DFT results

| formula | case | functional | remark | ε$_{∞}$ perpendicular to c | out-of-plane optical dielectric constant (parallel to c) |
|---|---|---|---|---|---|
| Zn-Hf co-doped wurtzite AlN with 16.7% Zn and 16.7% Hf on the cation sites | (0001)-oriented film at +3% biaxial strain, single Al$_{32}$Zn$_{8}$Hf$_{8}$N$_{48}$ special quasirandom structure | DFT-PBEsol | the same calculation in r2SCAN+rVV10 missed its lab check | 5.60 | 5.92 |
| wurtzite AlN with Sr on 8.33% of the cation sites and Si on 8.33% of the cation sites | stress-free, one quasi-random Al40Sr4Si4N48 cell | DFT-PBEsol | the same calculation in r2SCAN+rVV10 missed its lab check | 4.87 | 5.05 |
| wurtzite GaN containing 8.33 at.% indium relative to total cations | σ = 0, single SQS configuration, Ga$_{44}$In$_{4}$N$_{48}$ | r²SCAN+rVV10 | this method missed its lab check | 5.55 | 5.72 |
| Ca-Zr co-doped wurtzite Al$_{0.75}$Sc$_{0.25}$N with 4.17% Ca and 4.17% Zr on the cation sites | σ = 0, single SQS configuration, Al$_{32}$Sc$_{12}$Zr$_{2}$Ca$_{2}$N$_{48}$ | hybrid DFT (HSE06) | the same calculation in r2SCAN+rVV10 missed its lab check | 4.77 | 4.98 |
| Mg-Hf co-doped wurtzite AlN with 8.33% Mg and 8.33% Hf on the cation sites | σ = 0, single SQS configuration, Al$_{40}$Mg$_{4}$Hf$_{4}$N$_{48}$ | hybrid DFT (HSE06) | the same calculation in r2SCAN+rVV10 missed its lab check | 4.37 | 4.61 |
| wurtzite ZnO containing 25 at.% beryllium relative to total cations | (0001)-oriented film at -2% biaxial strain, single Zn$_{36}$Be$_{12}$O$_{48}$ special quasirandom structure | DFT-PBEsol | the same calculation in r2SCAN+rVV10 missed its lab check | 4.28 | 4.45 |
| wurtzite AlN with Sr on 4.17% of the cation sites and Sn on 4.17% of the cation sites | stress-free, one quasi-random Al44Sr2Sn2N48 cell | DFT-PBEsol | the same calculation in r2SCAN+rVV10 missed its lab check | 4.82 | 5.02 |
| wurtzite GaN containing 8.33 at.% scandium relative to total cations | (0001)-oriented film at -1% biaxial strain, single Ga$_{44}$Sc$_{4}$N$_{48}$ special quasirandom structure | DFT-PBEsol | the same calculation in r2SCAN+rVV10 missed its lab check | 5.88 | 6.13 |
| wurtzite GaN containing 8.33 at.% yttrium relative to total cations | (0001)-oriented film at -3% biaxial strain, single Ga$_{44}$Y$_{4}$N$_{48}$ special quasirandom structure | DFT-PBEsol | the same calculation in r2SCAN+rVV10 missed its lab check | 5.89 | 6.28 |
| AlN in the B4 (wurtzite) structure | (0001) film, biaxial in-plane strain of +1% | DFT-PBEsol | the same calculation in r2SCAN+rVV10 missed its lab check | 4.57 | 4.78 |
| Li-Zr co-doped wurtzite GaN with 4.17% Li and 8.33% Zr on the cation sites | σ = 0, single SQS configuration, Ga$_{42}$Zr$_{4}$Li$_{2}$N$_{48}$ | hybrid DFT (HSE06) | the same calculation in r2SCAN+rVV10 missed its lab check | 5.28 | 5.43 |
| wurtzite Al$_{0.67}$Sc$_{0.33}$N containing 2.08 at.% indium relative to total cations | σ = 0, single SQS configuration, Al$_{31}$Sc$_{16}$InN$_{48}$ | hybrid DFT (HSE06) | the same calculation in r2SCAN+rVV10 missed its lab check | 4.77 | 5.00 |
| wurtzite AlN alloyed with Mg at 4.17% of the metal sites and O at 4.17% of the non-metal sites | σ = 0, single SQS configuration, Al$_{46}$Mg$_{2}$N$_{46}$O$_{2}$ | DFT-PBEsol | the same calculation in r2SCAN+rVV10 missed its lab check | 4.49 | 4.71 |
| wurtzite AlN with Mg on 4.17% of the cation sites and Ti on 4.17% of the cation sites | stress-free, one quasi-random Al44Mg2Ti2N48 cell | DFT (LDA) | the same calculation in r2SCAN+rVV10 missed its lab check | 4.65 | 4.92 |
| wurtzite GaN containing 4.17 at.% boron relative to total cations | (0001)-oriented film at -1% biaxial strain, single Ga$_{46}$B$_{2}$N$_{48}$ special quasirandom structure | DFT (r2SCAN) | the same calculation in r2SCAN+rVV10 missed its lab check | 5.29 | 5.55 |
| w-Zn$_{0.67}$Mg$_{0.33}$O with 4.17% Zr and 4.17% compensating vacancies on the cation sublattice | σ = 0, single SQS configuration, Zn$_{28}$Mg$_{16}$Zr$_{2}$O$_{48}$ | DFT (LDA) | the same calculation in r2SCAN+rVV10 missed its lab check | 3.91 | 4.03 |
| oxygen-doped wurtzite Al$_{0.67}$Sc$_{0.33}$N (12.5% of the anion sites) with 4.17% compensating cation vacancies | σ = 0, single SQS configuration, Al$_{30}$Sc$_{16}$N$_{42}$O$_{6}$ | r²SCAN+rVV10 | this method missed its lab check | 4.73 | 4.88 |
| Mg-Ge co-doped wurtzite GaN with 25% Mg and 25% Ge on the cation sites | σ = 0, single SQS configuration, Ga$_{24}$Mg$_{12}$Ge$_{12}$N$_{48}$ | DFT-PBEsol | the same calculation in r2SCAN+rVV10 missed its lab check | 5.76 | 5.96 |
| wurtzite AlN containing 8.33 at.% lutetium relative to total cations | (0001)-oriented film at -2% biaxial strain, single Al$_{44}$Lu$_{4}$N$_{48}$ special quasirandom structure | r²SCAN+rVV10 | this method missed its lab check | 4.39 | 4.60 |
| Ga-Lu co-doped wurtzite AlN with 4.17% Ga and 4.17% Lu on the cation sites | σ = 0, single SQS configuration, Al$_{44}$Ga$_{2}$Lu$_{2}$N$_{48}$ | hybrid DFT (HSE06) | the same calculation in r2SCAN+rVV10 missed its lab check | 4.26 | 4.43 |
| Sr-Ti co-doped wurtzite AlN with 4.17% Sr and 4.17% Ti on the cation sites | σ = 0, single SQS configuration, Al$_{44}$Sr$_{2}$Ti$_{2}$N$_{48}$ | DFT (r2SCAN) | the same calculation in r2SCAN+rVV10 missed its lab check | 4.48 | 4.68 |
| w-Al$_{0.75}$Sc$_{0.25}$N with 6.25% Hf and 2.08% compensating vacancies on the cation sublattice | (0001)-oriented film at -3% biaxial strain, single Al$_{32}$Sc$_{12}$Hf$_{3}$N$_{48}$ special quasirandom structure | r²SCAN+rVV10 | this method missed its lab check | 4.98 | 5.24 |
| w-Zn0.67Mg0.33O containing uncompensated V_O at 6.25% of the O sites | fully relaxed, single Zn32Mg16O45 SQS | DFT-PBEsol | the same calculation in r2SCAN+rVV10 missed its lab check | 4.38 | 4.50 |
| w-Al$_{0.67}$Sc$_{0.33}$N with 6.25% Ge and 2.08% compensating vacancies on the cation sublattice | σ = 0, single SQS configuration, Al$_{28}$Sc$_{16}$Ge$_{3}$N$_{48}$ | DFT (r2SCAN) | the same calculation in r2SCAN+rVV10 missed its lab check | 5.04 | 5.25 |
| wurtzite GaN containing 33.3 at.% yttrium relative to total cations | (0001)-oriented film at +3% biaxial strain, single Ga$_{32}$Y$_{16}$N$_{48}$ special quasirandom structure | r²SCAN+rVV10 | this method missed its lab check | 6.19 | 6.13 |
| wurtzite ZnO with Mg on 16.7% of the cation sites | (0001) film at +3% biaxial strain, one quasi-random Zn40Mg8O48 cell | DFT-PBEsol | the same calculation in r2SCAN+rVV10 missed its lab check | 4.63 | 4.66 |
| anion-substituted WZ ZnO ([S] = 2.08% of anions) | unstrained Zn$_{48}$O$_{47}$S supercell | DFT (LDA) | the same calculation in r2SCAN+rVV10 missed its lab check | 5.10 | 5.17 |
| wurtzite ZnO containing 25 at.% cadmium relative to total cations | (0001)-oriented film at +3% biaxial strain, single Zn$_{36}$Cd$_{12}$O$_{48}$ special quasirandom structure | DFT (LDA) | the same calculation in r2SCAN+rVV10 missed its lab check; the gap is narrow, which makes responses unsure | 6.40 | 6.00 |
| wurtzite GaN with Zn on 16.7% of the cation sites and Sn on 16.7% of the cation sites | stress-free, one quasi-random Ga32Zn8Sn8N48 cell | DFT (LDA) | the same calculation in r2SCAN+rVV10 missed its lab check; the gap is narrow, which makes responses unsure | 6.86 | 7.07 |
| w-Al$_{0.75}$Sc$_{0.25}$N with 6.25% Zr and 2.08% compensating vacancies on the cation sublattice | (0001)-oriented film at -2% biaxial strain, single Al$_{32}$Sc$_{12}$Zr$_{3}$N$_{48}$ special quasirandom structure | r²SCAN+rVV10 | this method missed its lab check | 5.03 | 5.28 |
| (Mg, Zr)-codoped wurtzite AlN (12.5% and 12.5% of cation sites, respectively) with consecutive basal planes filled in turn by the dopants | unstrained Al$_{36}$Mg$_{6}$Zr$_{6}$N$_{48}$ supercell | DFT (r2SCAN) | the same calculation in r2SCAN+rVV10 missed its lab check | 4.83 | 4.83 |
| Zn-Zr co-doped wurtzite Al$_{0.75}$Sc$_{0.25}$N with 4.17% Zn and 4.17% Zr on the cation sites | σ = 0, single SQS configuration, Al$_{32}$Sc$_{12}$Zr$_{2}$Zn$_{2}$N$_{48}$ | DFT (r2SCAN) | the same calculation in r2SCAN+rVV10 missed its lab check | 5.01 | 5.25 |